DFT (r2SCAN) run on Ga2SrO4 in P2_1/c, no. 14, (100) surface, half a plane of O termination above half a plane of Sr, half a plane of O and O finished: occupied surface-state energy relative to the VBM = 1.13 eV, directionally averaged tensile surface stress = -0.4 N/m
r2SCAN+rVV10 run on hexagonal GeSb2Te4 in R-3m, (10-110) surface, ending in Te over Sb finished: directionally averaged tensile surface stress = 0.0 N/m